Formula, Symmetry, Case, Theory, Remark, Result
adsorbate-free Si(001)-(2×1) strained biaxially by −1.5% in the surface plane, -, "neutral Sb atom on Si's site, 2.29 nm² cell", r2SCAN+rVV10, -, avg. Sb-host bond length (top atomic layer) 2.62 angstrom; average antimony–host bond length (antimony in the second atomic layer) 2.58 angstrom; mean length of the Sb atom's bonds to the host (in the third atomic layer (between the dimer rows)) 2.58 Å; mean length of the Sb atom's bonds to the host (in the third atomic layer (under a dimer row)) 2.77 Å; mean length of the Sb atom's bonds to the host (in the fourth atomic layer (between the dimer rows)) 2.57 Å; mean length of the Sb atom's bonds to the host (in the fourth atomic layer (under a dimer row)) 2.54 Å
Ir_Ta substitutional defect in amorphous Ta40W35Si25, -, mean over sites, RPBE on r2SCAN geometries, not checked against measurements; a learned potential made the glass; only 2 sites gave a value, "ΔE_sub, reference: bulk Ir, bulk Ta -0.22 eV"
gaseous CF3CF=CHF⁻, -, "doublet, anion of: (Z)-1,2,3,3,3-pentafluoropropene", ωB97X-D3(BJ), the ion is twisted about the double bond; the ion is at best metastable, lowest net atomic charge on F from Hirshfeld population analysis -0.20 e; highest q_Hirshfeld among the F atoms -0.11 e; sum of Hirshfeld atomic charges in the CH group -0.17 e; lowest Hirshfeld charge on any C atom not bonded to H -0.21 e; most positive charge from Hirshfeld population analysis among carbon atoms carrying no hydrogen 0.14 e; lowest Hirshfeld spin population (N_α − N_β) on one F atom 0.01
clean amorphous InGaZnO4 surface, -, "N atom (bonded to 2 C and Si, and to In of the surface) of intact adsorbed SiH3(NiPr2), coverage 0.86 per nm²", HSE06 ΔSCF on r2SCAN+rVV10 geometries, "not checked against measurements; one small patch, and a learned potential made the glass; partly dissociated, with a bond stretched by over 18%; at best metastable, as a reacted form is lower; a bond of the surface opens", ΔBE(N 1s) vs. N bonded to 2 C and Si in SiH3(NiPr2)(g) 1.09 eV
"wet-etch step in which HF(aq) cleaves the Ga-O bond of Ga(OH)2(H2O)-OSn(OH)3 (a cluster standing in for IGZO, ITO or another oxide of In, Ga, Zn or Sn)", -, "3 further explicit waters, etchant at 1 mol/L, a path on which the metal first binds the new group", PBE0-D3(BJ)/SMD//B3LYP-D4, "this method missed its lab check; the change with temperature is unreliable; the metal has fewer neighbors than in many solids, so may react far more easily than its film; the metal may hold too few waters; ωB97M-V's barriers on metals are below measured ones; forms with a further bridge, which can be much lower, were left out", log10 of the pseudo-first-order Eyring rate constant per bond in s⁻¹ at 80 °C and 1 mol/L etchant 6.2
diamond cubic Si, Fd-3m, "Zn on Si's site next to interstitial F, charge 0, spin 1/2, about Cs symmetry, nucleus: Si with 1 Zn at 2.32 Å and 3 Si at 2.32 to 2.35 Å, 4.12 Å from the atom with the most spin, mean of 2 alike", HSE06, the isotropic part lacks core polarization, smallest-magnitude principal value of the ²⁹Si hyperfine tensor -5.09 MHz; middle principal silicon-29 HFC value by magnitude -6.06 MHz; ²⁹Si principal hyperfine coupling constant of largest magnitude -24.5 MHz
amorphous In-Ga-Zn-O (In:Ga:Zn = 1:3:6), -, "O atom (neighbours Ga at 1.86 Å (which has 3 O), Ga at 1.87 Å (4 O), Zn at 1.95 Å (5 O); 3.17 Å from the defect) at an O vacancy (charge +1; the missing O was bonded to 1 In, 1 Ga and 1 Zn; nearest metals Ga at 2.1 Å, In at 2.1 Å, Zn at 2.5 Å, Zn at 3.2 Å and Ga at 3.4 Å)", HSE06 on r2SCAN geometries, a learned potential made the glass; this form is never the stable one in HSE06, atomic s spin population ρ_s in the PAW sphere 0.006 electrons; p spin population ρ_p inside the atom's PAW sphere 0.030 electrons
"Si0.5Ge0.5(100)-(2×1), one H per dimer atom, with 4.9 HF nm⁻² adsorbed", -, 1.23 nm² cell, r2SCAN+rVV10, "a rebuilt layer, which a real surface needn't reach; one random arrangement of the alloy; this method missed its lab check on level shifts", "modification-induced vacuum level shift, measured against the potential deep inside the slab 0.46 eV"
3C-SiC (F-43m) containing 1.5×10²¹ cm⁻³ of substitutional Ga_C (3.12% of the C sublattice), -, "periodic array of neutral dopants, at the undoped r2SCAN lattice, no spin-orbit coupling", r²SCAN, not checked against measurements; the valence band edge is ill-defined, theoretical mean energy of the minority-spin Ga p level in the gap (above the valence band edge) 1.02 eV; theoretical bottom of the minority-spin Ga p level in the gap (above the valence band edge) 0.69 eV; theoretical top of the minority-spin Ga p level in the gap (above the valence band edge) 1.28 eV; filling of the minority-spin Ga p level in the gap 67 %; share on Ga of the minority-spin Ga p level in the gap 30 %
gaseous RhCp(CO)(OH2), -, name: aqua(carbonyl)(cyclopentadienyl)rhodium, ωB97X-D3(BJ), -, Rh Hirshfeld charge 0.16 e; Cp ligand charge (Hirshfeld) -0.15 e; Hirshfeld (stockholder) charge of bound CO -0.18 e; Hirshfeld charge on the aqua ligand 0.18 e
RuAl6, Cmcm, "r2SCAN structure, axes b < a < c", LAK + Boltzmann transport with a constant mean free path, the same calculation in r2SCAN missed its lab check; a component's sign depends on the scattering that is assumed; so anisotropic that a polycrystal's value can lie far from the mean, "low-field Hall coefficient R_0 for H ∥ a at T = 295 K -1.14 ×10⁻¹⁰ m³/C; ordinary R_H (B ∥ b, B → 0, 295 K) -3.78 ×10⁻¹⁰ m³/C; weak-field ordinary Hall constant at 295 K for a c-axis field (positive if hole-like) 12.9 ×10⁻¹⁰ m³/C; orientation-averaged normal Hall coefficient at 295 K (low field, negative for n-type conduction) 2.65 ×10⁻¹⁰ m³/C"
amorphous Si36O75H6 cell representing SiO2 with one OH per six silicon atoms, -, one NH3 molecule, transition-state theory on PBE0-D3(BJ) on r2SCAN+rVV10 geometries, "not checked against measurements; the glass is a bond-switching model; may hold only below about 10^-1 Pa; uncertain by an order of magnitude or more; a real film may be far more permeable; in some cells what the saddle joins is unconfirmed, or the barrier is only a lower bound for its path, or a lower path may be missing, or one of the path's saddles is unconfirmed, so the barrier may be too low", "5-cell median of log₁₀ permeability at 25 °C in the dilute limit, with permeability in mol·m/(m²·s·Pa) -22.5"
amorphous Si3N4 surface with 4.3 NH2 nm⁻² and 4.3 NH nm⁻², -, "reaction N-H* + Ru(EtCp)2 → N-Ru(EtCp)* + EtCpH (Ru(EtCp)2 = bis(ethylcyclopentadienyl)ruthenium) at a full inhibitor layer of HCOOH (bound by HCOOH + NH2* → CHO2* + NH3; 4.3 per nm²), less one molecule per cell,, 1.16 nm² cell, gas at 10 Pa", transition-state theory on rev-vdW-DF2//r2SCAN+rVV10, not checked against measurements; an unconfirmed saddle; its edge-sharing tetrahedra may be unusually reactive; one patch of a glass that a learned potential made; the slab has a lower form; with estimated vibrations, log10(k_rev/s⁻¹) at 250 °C 3.5; log10 of the reaction probability per impingement at T = 250 °C -24.6
decomposition of surface-bound Si2 to 2 surface-bound silicon atoms on the Rh(211) facet, -, -, r2SCAN+rVV10//rev-vdW-DF2, not checked against measurements; an adsorbate's atoms are at most weakly bonded to each other; the slab's lower magnetic state isn't used, ΔE of reaction with adsorbates at infinite separation -0.30 eV
formation of neutral Cl and a weakly bound [AlCl2(thf)]⁻ fragment cluster by DEA to AlCl3(thf) in the gas phase, -, thf: tetrahydrofuran, ωB97M-V//ωB97X-D3(BJ), not checked against measurements, thermochemical threshold at 0 K 3.86 eV
antiparallel bilayer of CdI2-type CaCl2 on InSe midway between AbbA BaC and AbbA CbA stacking, -, "sites lettered from the bottom, anions in capitals, strained to a common lattice", optB86b-vdW, not checked against measurements, dipole potential step (upper vacuum relative to lower vacuum) 92.9 mV
fragmentation pathway [PO2Cl]⁺ → POCl + [O]⁺ (gas phase), -, -, ωB97M-V//ωB97X-D3(BJ), not checked against measurements, dissociation energy (T = 0 K) 6.52 eV
bare TiN(100), -, "ordered monolayer of the phosphonic acid C12H11O3P (R-PO(OH)2 → RPO3H* + ½ H2, R = biphenyl-4-yl), 3.74 molecules per nm², 1 per cell", rev-vdW-DF2, this kind of calculation missed its lab check, "coating thickness t (highest atom of the surface before coating to highest atom of the monolayer, H ignored) 10.1 angstrom"
quartz (SiO2), P3_221, "Au_Si defect, charge +1, spin 1, about C1 symmetry, nucleus: O with 1 Si at 1.65 Å and 1 Au at 1.87 Å, 1.87 Å from the atom with the most spin, the lower in isotropic coupling's size of 2 such", r2SCAN on HSE06 geometries, -, nuclear quadrupole coupling constant of ¹⁷O 7.14 MHz; Voronoi atomic spin population ρ 0.308 electrons
amorphous In-Ga-Zn-O (In:Ga:Zn = 3:2:1), -, "Ga atom (neighbours O at 1.83, 1.83 and 1.83 Å; nearest metal In at 3.06 Å; 2.01 Å from the defect) at an O vacancy (charge +1; the missing O was bonded to 1 In, 2 Ga and 1 Zn; nearest metals In at 2.0 Å, Ga at 2.0 Å, Zn at 2.5 Å, Ga at 2.5 Å and Ga at 3.5 Å)", LAK on r2SCAN geometries, a learned potential made the glass; this form is never the stable one in HSE06, atomic s spin population ρ_s in the PAW sphere 0.034 electrons; p spin population ρ_p inside the atom's PAW sphere 0.067 electrons; d-orbital spin population in the atom's PAW sphere 0.014 electrons
F interstitial in amorphous In-Zn-O (In:Zn = 2:1), -, "charge -1, as a fluoride ion, with F bonded to In at 2.15 Å, In at 2.29 Å", r²SCAN, a learned potential made the glass, harmonic wavenumber of the highest localised defect vibration (host immobilised) 358 cm^-1; Bader charge on that F atom -0.82 e
amorphous In-Ga-Zn-O (In:Ga:Zn = 5:1:6), -, "Ga atom (neighbours O at 1.83, 1.89 and 1.89 Å; H at 1.62 Å; nearest metal Zn at 3.13 Å; 1.62 Å from the defect) at an O vacancy holding one H (charge -1; as H on metal; the missing O was bonded to 1 In, 1 Ga and 1 Zn; nearest metals Ga at 1.8 Å, Zn at 2.1 Å, In at 2.7 Å, In at 3.0 Å and Zn at 3.0 Å)", HSE06 on r2SCAN geometries, "such values missed their lab check; a learned potential made the glass; it may ionize in a larger cell; metals trap two of the electrons, and in HSE06 such forms are almost never as stable as charge +1; includes a lasting rearrangement of the glass; the sign means little, as η is near 1", ⁷¹Ga quadrupolar coupling constant C_Q -18.7 MHz; quadrupolar asymmetry 0.97
α-MoTe2, -, Bi_Te defect, r2SCAN+rVV10, -, Bader charge of the Bi atom in charge state -1 -0.04 e
gaseous GeHMeCl2, -, name: dichloro(methyl)germane, ωB97M-V//ωB97X-D3(BJ), -, Ge 4p character of the added electron's orbital in the geometry-optimised anion 38 %; Cl 3p character of the added electron's orbital in the geometry-optimised anion 31 %; Ge 4s character of the added electron's orbital in the geometry-optimised anion 20 %; H 1s character of the added electron's orbital in the geometry-optimised anion 4 %; √⟨r²⟩ of the excess-electron orbital at the anion's equilibrium structure 2.1 angstrom